With ωB97M(2)//PBE0-D3(BJ), we obtain for the gas-phase reaction AsEt3 + NH3 → AsEt2(NH2) + C2H6 (remark: not checked against measurements; the barrier from the reactants' complex may be much higher) a Δ‡H (one step, 298 K, from separated reactants) of 265.4 kJ/mol.
Calculations on Co(CO)3 + HI → CoHI(CO)3 (gas phase, oxidative addition) with CCSD(T)//ωB97X-D3(BJ) (remark: the same calculation in ωB97M-V missed its lab check on activation energies; its basis overbinds saddles with such heavy atoms, so the barrier is probably too low) yield a Δ‡H at 298 K (doublet PES, referenced to separated reactants) of -37.0 kJ/mol.
With CCSD(T)//PBE0-D3(BJ), we obtain for the gas-phase reaction AlH2(OSiMe3) → AlH + SiMe3(OH) (remark: not checked against measurements) a single-step barrier height in enthalpy at 298 K of 312.9 kJ/mol.
With r2SCAN-D4//ωB97X-D3(BJ), we obtain for the gas-phase reaction SiHCl3 + CH3CH(CH3)OH → SiCl3OCH(CH3)2 + H2 (remark: the same calculation in ωB97M-V missed its lab check on activation energies) a ΔH‡ (298 K, singlet path, vs. separated reactants) of 93.6 kJ/mol.
Calculations on the gas-phase reaction MoO2Cl2 + HCOOH → MoO2(HCOO)Cl + HCl with r2SCAN-D4//ωB97X-D3(BJ) (remark: the same calculation in ωB97M-V missed its lab check on activation energies; the saddle lies below the separated products) yield a ΔH‡ (298 K, singlet path, vs. separated reactants) of 16.2 kJ/mol.
With PBE0-D3(BJ), we obtain for the gas-phase reaction TiCl4 + NH3 → TiCl3(NH2) + HCl (remark: not checked against measurements; the barrier from the reactants' complex may be much higher) a Δ‡H (one step, 298 K, from separated reactants) of 69.1 kJ/mol and a single-step activation entropy from isolated reactants at T = 298 K, p = 1 bar of -130 J/(mol K).
Calculations on the gas-phase reaction HCl + cyclo[OSiH2OSiH2] → HOSiH2OSiH2Cl (second reactant: a molecular model of a siloxane ring of two Si; surface modeled: silica) with PW6B95-D3(BJ)//ωB97X-D3(BJ) (remark: not checked against measurements; part of the path wasn't followed, so the barrier may be higher) yield a ΔH‡ (298 K, singlet path, vs. separated reactants) of 33.9 kJ/mol.
Calculations on the gas-phase reaction MoOF4 + SiH(OSiH3)3 → MoO(Si(OSiH3)3)F3 + HF (second reactant: a molecular model of a hydride; surface modeled: silica) with ωB97M-V//ωB97X-D3(BJ) (remark: not checked against measurements; another of the model's groups binds in the highest saddle, which may lie too low) yield a ΔH‡ (298 K, singlet path, vs. separated reactants) of 159.8 kJ/mol.
With r2SCAN-D4//PBE0-D3(BJ), we obtain for the gas-phase reaction GeMe4 + NH3 → GeMe3(NH2) + CH4 (remark: not checked against measurements; the barrier from the reactants' complex may be much higher) a Δ‡H (one step, 298 K, from separated reactants) of 215.6 kJ/mol.
Calculations on the gas-phase reaction Al(vinyl)Cl2 → AlHCl2 + C2H2 with PBE0-D3(BJ) (remark: not checked against measurements; the saddle lies below the separated products) yield a single-step barrier height in enthalpy at 298 K of 208.3 kJ/mol and a one-step entropy change on activation at 298 K and 1 bar of -7 J/(mol K).
Calculations on the gas-phase abstraction Si2H6 + H → SiH3SiH2 + H2 with PW6B95-D3(BJ)//ωB97X-D3(BJ) (remark: the same calculation in ωB97M-V missed its lab check on activation energies) yield a Δ‡H at 298 K (doublet PES, referenced to separated reactants) of 3.1 kJ/mol.
Calculations on the insertion reaction SiCl4 + SiCl2 → Si2Cl6 in the gas phase with PBE0-D3(BJ)//ωB97X-D3(BJ) (remark: the same calculation in ωB97M-V missed its lab check on activation energies) yield a ΔH‡ (298 K, singlet path, vs. separated reactants) of 32.4 kJ/mol.
With ωB97M(2)//PBE0-D3(BJ), we obtain for the gas-phase reaction Ru(EtCp)(dmpd) + NH3 → Ru(EtCp)(NH2) + Hdmpd (dmpd: 2,4-dimethylpentadienyl) (remark: not checked against measurements; the saddle lies below the separated products; the barrier from the reactants' complex may be much higher) a Δ‡H (one step, 298 K, from separated reactants) of 107.9 kJ/mol.
With ωB97M-V//PBE0-D3(BJ), we obtain for the gas-phase reaction Se(NEtMe)2 → SeH(NEtMe) + MeN=CHMe (remark: not checked against measurements) a single-step barrier height in enthalpy at 298 K of 203.4 kJ/mol, a single-step barrier height in Gibbs free energy at 298 K and 1 bar of 203 kJ/mol, a single-step barrier height in Gibbs free energy at 500 K and 1 bar of 202 kJ/mol and a single-step barrier height in Gibbs free energy at 700 K and 1 bar of 202 kJ/mol.
With optB88-vdW//PBE0-D3(BJ), we obtain for the gas-phase reaction CH3NHCN → CH2NCN + H2 (remark: the same calculation in ωB97M-V missed its lab check on main-group barriers) an activation enthalpy of an individual reaction step at 298 K of 365.6 kJ/mol.
With CCSD(T)//ωB97X-D3(BJ), we obtain for the gas-phase oxidative addition CuCl + CH3CH2I → Cu(C2H5)ClI (remark: the same calculation in ωB97M-V missed its lab check on activation energies; a lower saddle may exist; backside and radical paths weren't searched; its basis overbinds saddles with such heavy atoms, so the barrier is probably too low) a TS enthalpy relative to isolated reactants (triplet surface, T = 298 K) of 198.4 kJ/mol.
Calculations on the gas-phase reaction SiHMe(OEt)2 → Si(OEt)2 + CH4 with CCSD(T)//PBE0-D3(BJ) (remark: the same calculation in ωB97M-V missed its lab check) yield a single-step barrier height in enthalpy at 298 K of 355.1 kJ/mol.
With PBE0-D3(BJ), we obtain for the gas-phase reaction Ge(iPr-amd)2 + H2O → Ge(OH)(iPr-amd) + HiPr-amd (iPr-amd: N,N'-diisopropylacetamidinato) (remark: not checked against measurements; the reactants first form a complex; the barrier from the reactants' complex may be much higher) a Δ‡H (one step, 298 K, from separated reactants) of -6.7 kJ/mol and a single-step activation entropy from isolated reactants at T = 298 K, p = 1 bar of -158 J/(mol K).
Calculations on the gas-phase reaction B(OMe)3 + HF → BF(OMe)2 + MeOH with r2SCAN-D4//PBE0-D3(BJ) (remark: not checked against measurements; the barrier from the reactants' complex may be much higher) yield a Δ‡H (one step, 298 K, from separated reactants) of 56.6 kJ/mol.
With r2SCAN-D4//PBE0-D3(BJ), we obtain for the gas-phase reaction Si2H6 → SiH(SiH3) + H2 (remark: the same calculation in ωB97M-V missed its lab check; the saddle lies below the separated products) a single-step barrier height in enthalpy at 298 K of 198.3 kJ/mol.
With ωB97M-V//ωB97X-D3(BJ), we obtain for the reaction of WCl5 with SiH2Cl2 to form W(SiHCl2)Cl4 and HCl in the gas phase (remark: not checked against measurements; strong spin-orbit coupling is left out) a Δ‡H at 298 K (doublet PES, referenced to separated reactants) of 127.5 kJ/mol.
Calculations on the gas-phase abstraction Ir(MeCp)(cod) + OH → Ir(cyclo[CH2CH2CHCHCH2CHCHCH])(MeCp) + H2O (cod: 1,5-cyclooctadiene) with PBE0-D3(BJ)//ωB97X-D3(BJ) (remark: the same calculation in ωB97M-V missed its lab check on activation energies) yield a Δ‡H at 298 K (doublet PES, referenced to separated reactants) of -35.0 kJ/mol.
Calculations on the gas-phase reaction Co(MeCp)(C2H4)2 + H2 → CoH(C2H4)2 + MeCpH with r2SCAN-D4//PBE0-D3(BJ) (remark: not checked against measurements; the products need a change of spin; a lower saddle may have been missed; oxidative addition wasn't searched) yield a Δ‡H (one step, 298 K, from separated reactants) of 188.8 kJ/mol.
With PW6B95-D3(BJ)//ωB97X-D3(BJ), we obtain for the ligand redistribution WCl6(g) + Al(C2H5)3(g) → W(C2H5)Cl5(g) + Al(C2H5)2Cl(g) (remark: not checked against measurements) a ΔH‡ (298 K, singlet path, vs. separated reactants) of 38.6 kJ/mol.